Simulation summary

compound & symmetry & theory & result \\
\hline
LaMoO4F & P21/c & r2SCAN+SOC & VB spin splitting 0.00 meV; α (VB spin splitting) 0.00 eV Å; conduction-band spin splitting 0.00 meV; linear spin-splitting coefficient of the conduction band 0.00 eV Å \\
C₁₀H₁₂N₂O₃S & No. 2 & r2SCAN+SOC & VB spin splitting 0.00 meV; α (VB spin splitting) 0.00 eV Å; conduction-band spin splitting 0.00 meV; linear spin-splitting coefficient of the conduction band 0.00 eV Å \\
SrSi(BO3)2 & R-3 & r2SCAN+SOC & VB spin splitting 0.00 meV; α (VB spin splitting) 0.00 eV Å; conduction-band spin splitting 0.00 meV; linear spin-splitting coefficient of the conduction band 0.00 eV Å \\
(C₂H₁₀N₂)(C₄H₂O₄) & No. 2 & r2SCAN+SOC & VB spin splitting 0.00 meV; α (VB spin splitting) 0.00 eV Å; conduction-band spin splitting 0.00 meV; linear spin-splitting coefficient of the conduction band 0.00 eV Å \\
Ba₃GaSe₄Cl & No. 62 & r2SCAN+SOC & VB spin splitting 0.00 meV; α (VB spin splitting) 0.00 eV Å; conduction-band spin splitting 0.00 meV; linear spin-splitting coefficient of the conduction band 0.00 eV Å \\
Ca2YSbO6 & R3 & r2SCAN+SOC & VB spin splitting 0.00 meV; conduction-band spin splitting 0.00 meV \\
Ba₂Ca(HPO₄)₂(H₂PO₄)₂ & No. 14 & r2SCAN+SOC & VB spin splitting 0.00 meV; α (VB spin splitting) 0.00 eV Å; conduction-band spin splitting 0.00 meV; linear spin-splitting coefficient of the conduction band 0.00 eV Å \\
RaPH & R3m & r2SCAN+SOC & VB spin splitting 0.00 meV; conduction-band spin splitting 4 meV; linear spin-splitting coefficient of the conduction band 0.21 eV Å \\
CaScBO4 & P21/m & r2SCAN+SOC & VB spin splitting 0.00 meV; α (VB spin splitting) 0.00 eV Å; conduction-band spin splitting 0.00 meV; linear spin-splitting coefficient of the conduction band 0.00 eV Å \\
RbGeBr₂F & No. 11 & r2SCAN+SOC & VB spin splitting 0.00 meV; α (VB spin splitting) 0.00 eV Å; conduction-band spin splitting 0.00 meV; linear spin-splitting coefficient of the conduction band 0.00 eV Å \\
Rb₆US₆ & No. 148 & r2SCAN+SOC & VB spin splitting 0.00 meV; α (VB spin splitting) 0.00 eV Å; conduction-band spin splitting 0.00 meV; linear spin-splitting coefficient of the conduction band 0.00 eV Å \\
CuAuBr4 & C2/c & r2SCAN+SOC & VB spin splitting 0.00 meV; α (VB spin splitting) 0.00 eV Å; conduction-band spin splitting 0.00 meV; linear spin-splitting coefficient of the conduction band 0.00 eV Å \\
RbV₃O₆(SeO₃)₂ & No. 173 & r2SCAN+SOC & VB spin splitting 0.00 meV; conduction-band spin splitting 0.00 meV \\
SrZr(PO₄)₂ & No. 2 & r2SCAN+SOC & VB spin splitting 0.00 meV; α (VB spin splitting) 0.00 eV Å; conduction-band spin splitting 0.00 meV; linear spin-splitting coefficient of the conduction band 0.00 eV Å \\
KSc2F7 & Cmmm & r2SCAN+SOC & VB spin splitting 0.00 meV; α (VB spin splitting) 0.00 eV Å; conduction-band spin splitting 0.00 meV; linear spin-splitting coefficient of the conduction band 0.00 eV Å \\
BiAlO₃ & No. 140 & r2SCAN+SOC & VB spin splitting 0.00 meV; α (VB spin splitting) 0.00 eV Å; conduction-band spin splitting 0.00 meV; linear spin-splitting coefficient of the conduction band 0.00 eV Å \\